First-principles data

1. amorphous (ZnO)0.529(In2O3)0.149(SiO2)0.172(MgO)0.149: r2SCAN+rVV10 (remark: a learned potential made the glass; this method failed its lab check; its conductivities tend to be low) thermal conductivity at 300 K from Allen-Feldman theory 0.746 W/m-K, thermal diffusivity coefficient at 300 K 0.295 mm²/s
2. amorphous Hf85Y15 oxide: r2SCAN+rVV10 (remark: a learned potential made the glass; this method failed its lab check; its conductivities tend to be low) thermal conductivity at 300 K from Allen-Feldman theory 0.853 W/m-K, thermal diffusivity coefficient at 300 K 0.337 mm²/s
3. amorphous Al0.91Zr0.09O0.756N0.526: r2SCAN+rVV10 (remark: a learned potential made the glass; this method failed its lab check; its conductivities tend to be low) thermal conductivity at 300 K from Allen-Feldman theory 1.41 W/m-K, thermal diffusivity coefficient at 300 K 0.587 mm²/s
4. amorphous C95Si5 at 2.289 g/cm³: r2SCAN+rVV10 (remark: a learned potential made the glass; this method failed its lab check; its conductivities tend to be low) thermal conductivity at 300 K from Allen-Feldman theory 1.64 W/m-K, thermal diffusivity coefficient at 300 K 0.939 mm²/s